Simulation summary

Ti2Mo2C3 (R3m) (+2% biaxial strain in the (0001) plane) was studied in GGA-PBEsol, where its strain along the (0001) plane normal equals -1.198 %.
Within GGA-PBEsol, Ta2Nb5C7 (C2/m, no. 12) (in the unit cell of Ta2Nb5N7) is found to have an electronic DOS in a window of about ±0.4 eV centered on the Fermi energy of 0.329 states/eV per atom.